Simulation summary

Compound & Symmetry & System & Method & τ_true at shear strain γ = 21% [GPa] & τ_true at shear strain γ = 22.8% [GPa] & τ_true at shear strain γ = 24.5% [GPa] \\
\hline
aluminium nitride & P6₃mc & ordered B-for-Al substitution (1 per 8 Al sites), wurtzite, charge-neutral Al₇BN₈ supercell, space group P3m1, (101̄0)[1̄21̄0] shear, other stress components relaxed & PBEsol & 17.3 & 16.8 & 14.5 \\